At the PBE0 level, a Mo$_{In}$-V$_{In}$ pair in c-diindium trioxide (remark: the host may rearrange around Mo_In–v_In(+3)) shows a pair binding energy (energy cost of separating the pair) for Mo$_{In}^{+3}$ + V$_{In}^{0}$ -> (Mo$_{In}$-V$_{In}$)$^{+3}$ of 1.22 eV.

According to r²SCAN+rVV10, a (010)-oriented surface of cesium tin selenide (CsSnSe$_{3}$) in P$\bar{1}$ (top layer Cs, then Se) has an outward relaxation of surface Cs atoms relative to the slab center of -0.02 angstrom.

According to r²SCAN+rVV10 with HSE06 band edges, Se on S's site in AuPS4 in P-1 (site 2i at 0.33 0.97 0.83, in the growth that favours it most) has a formation energy with the Fermi level at midgap of 0.05 eV.

According to HSE06, V$_{As}$ in CdIn$_{2}$GeAs$_{4}$ in I$\bar{4}$2m has an E(+1/0) - E$_{VBM}$ of 0.47 eV and an E$_{CBM}$ - E(+1/0) of 0.00 eV.

According to PBE0, a Mg$_{Zn}$-V$_{O}$ pair in zinc monoxide (ZnO) has an E(+2/0) - E$_{VBM}$ of 2.13 eV.

According to HSE06, O vacancy in C6H2PO2F5 in P21 (site 2a at 0.26 0.17 0.03) has an E(+1/0) - E$_{VBM}$ of 0.51 eV and an E$_{CBM}$ - E(+1/0) of 4.53 eV.

According to r²SCAN with HSE06 band edges, Ag$_{i}$ in beta-trisilicon tetranitride in P6$_{3}$/m (at the chemical potential limit most favorable to the defect) has a charge-state +1 formation energy (E$_{F}$ at the VB maximum) of 0.27 eV, a charge-state 0 formation energy (E$_{F}$ at the VB maximum) of 4.72 eV, a charge-state -1 formation energy (E$_{F}$ at the VB maximum) of 9.37 eV, a charge-state -2 formation energy (E$_{F}$ at the VB maximum) of 15.48 eV and a charge-state -3 formation energy (E$_{F}$ at the VB maximum) of 21.31 eV.

According to r²SCAN, the (0001) surface of La3Ni13B2 in P6/mmm (ending in 2 Ni over La and, on the other side, ending in 3 Ni over LaB2) has a surface energy γ̄ (mean of top and bottom surfaces) of 1.72 J/m² and a mean direction-averaged surface stress (tensile positive) of 1.2 N/m.

At the HSE06 level, a (001)-oriented surface of magnesium hafnium oxide (MgHf$_{2}$O$_{5}$) in Cmcm (top layer MgO, then O, from the bulk band edges) shows an IP of 6.69 eV.

At the r²SCAN with HSE06 band edges level, V$_{O}$ in lithium niobium oxide (Li$_{6}$Nb$_{2}$O$_{7}$) in P$\bar{1}$ (Wyckoff position 2i (0.0, 0.48, 0.23), at the chemical potential limit that most favours the defect) (remark: further charges may be stable; By its imaginary polar vibration the perfect crystal would distort at 0 K, and these numbers are for the undistorted form) shows a formation energy with the Fermi level at midgap of 1.40 eV.

At the r²SCAN with HSE06 band edges level, Dy$_{Mg}$ in magnesium gallium oxide (MgGa$_{4}$O$_{7}$) in C2/c (at the chemical potential limit most favorable to the defect) shows a formation energy with the Fermi level at midgap of -0.76 eV.

According to HSE06, an O$_{N}$-V$_{N}$ pair in sinoite (disilicon dinitride oxide) (remark: shallow levels aren't counted) has a highest stable charge state of 2 e and a lowest stable charge state q$_{min}$ of -2 e.

According to HSE06, Cr diffusing interstitially in polar orthorhombic hafnium(IV) oxide in Pca2$_{1}$ (q=+3, unpaired electrons: 3) has a migration energy along [0 0 1] of 3.46 eV.

According to r²SCAN with HSE06 band edges, Sb$_{i}$ in SbO$_{2}$F in Cc (equilibrated with the crystal's decomposition phases) (remark: further charges may be stable) has a charge-state +5 formation energy (E$_{F}$ at the VB maximum) of -4.99 eV, a charge-state +4 formation energy (E$_{F}$ at the VB maximum) of -3.92 eV, a charge-state +3 formation energy (E$_{F}$ at the VB maximum) of -2.83 eV, a charge-state +2 formation energy (E$_{F}$ at the VB maximum) of 0.30 eV and a charge-state +1 formation energy (E$_{F}$ at the VB maximum) of 2.64 eV.

At the HSE06 level, a (010)-oriented surface of lead zirconium titanium oxide (Pb$_{3}$ZrTi$_{2}$O$_{9}$) in Pmm2 (top layer a half-occupied layer of PbO, then TiO$_{2}$, PbO and ZrO$_{2}$, from the bulk band edges) shows an IP of 5.69 eV.

According to r²SCAN, gadolinium tantalum oxide (GdTa$_{7}$O$_{19}$) in P$\bar{6}$c2 has an energy above the convex hull of 0.0 meV atom⁻¹, a cohesion energy of 7.41 eV per atom, a density of 8.60 g/cm^3 and a formation energy with SOC of -3.191 eV per atom.

At the r²SCAN+rVV10 level, RhIrBr6 in C2 shows a single-layer electron affinity of 4.52 eV, a monolayer thickness between outermost atomic centers of 2.80 angstrom, a monolayer strain on release from the crystal of 0.0 %, an interlayer spacing in the crystal of 6.01 angstrom and a minimum interatomic separation between neighbouring layers of 3.76 angstrom.

At the r²SCAN with HSE06 band edges level, Li on Sr's site in delta′-SrSiO3 in P21/c (site 4e at 0.22 0.1 0.13, in the growth that favours it most) (remark: further charges may be stable) shows a charge-state +1 formation energy (E$_{F}$ at the VB maximum) of 2.36 eV, a charge-state 0 formation energy (E$_{F}$ at the VB maximum) of 1.93 eV and a charge-state -1 formation energy (E$_{F}$ at the VB maximum) of 3.52 eV.

According to HSE06, a (130)-oriented surface of tin(II) oxide (SnO) in Pmn2$_{1}$ (top layer O (out of SnO), then Sn (out of SnO) and SnO, from the bulk band edges) has an IP of 5.33 eV. In the lab, SnO (P4/nmm) shows an ionisation energy of 4.65 eV (film, p-type, measured in air, photoelectron spectroscopy in air).

At the r²SCAN level, a (001)-oriented surface of La$_{4}$NiSn$_{8}$ intermetallic in Pmm2 (top layer La, then Sn and Sn and, on the other side, top layer 2 Sn, then La, Sn and Sn) shows a surface energy γ̄ (mean of top and bottom surfaces) of 0.92 J/m² and a mean direction-averaged surface stress (tensile positive) of 0.2 N/m.

According to r²SCAN, V$_{U}^{0}$ in UCu$_{4}$Al$_{8}$ intermetallic in I4/mmm (uranium chemical potential at its upper limit) has a ΔE$_{f}$ of 1.98 eV.

According to r²SCAN with HSE06 band edges, V$_{N}$ in Al$_{6}$C$_{3}$N$_{2}$ in R$\bar{3}$m (at the chemical potential limit most favorable to the defect) (remark: further charges may be stable) has a formation energy with the Fermi level at midgap of 1.10 eV.

According to r²SCAN, a (001)-oriented surface of RuAl$_{6}$ intermetallic in Cmcm (top layer a half-occupied layer of Al, then 2 Al) has a workfunction of 4.34 eV.

According to r²SCAN, LaCo4Zn in P-6m2 has a La magnetic moment of -0.26 Bohr magnetons and a Zn magnetic moment of -0.06 Bohr magnetons.